Simulation summary

1. ScBaSi in P4/nmm, (001) surface: r²SCAN+rVV10 work function 2.59 eV
2. Ni3Be in Pm-3m, (111) surface: PBE work function 4.93 eV
3. tetragonal pentamolybdenum trisilicide, (101) surface: PBE work function 4.42 eV
4. ThGeS in P4/nmm, (001) surface: r2SCAN work function 3.75 eV
5. Mg2BaSi2 in I4/mmm, (112) surface: r2SCAN work function 3.63 eV
6. Pt2AuCd in P2/m, (001) surface: PBE work function 5.29 eV
7. Ce2ReN3 in Immm, (001) surface: r²SCAN+rVV10 work function 2.29 eV
8. CuBaLiGe in P2_1/m, (001) surface: PBE work function 2.02 eV
9. PdCaSrO3 in Imm2, (110) surface: r²SCAN+rVV10 work function 3.90 eV
10. Pd3CsTe2 in P-3m1, (01-12) surface: r²SCAN+rVV10 work function 4.09 eV
11. TiAs2-type hafnium diantimonide, (120) surface: r2SCAN work function 4.40 eV
12. LaCa4O5 in I4/m, (001) surface: r2SCAN work function 2.95 eV